Calculated properties

Ti₃FeIr₂GaAl₂ (Amm2)
functional: r²SCAN
calculated band gap: 0.00 eV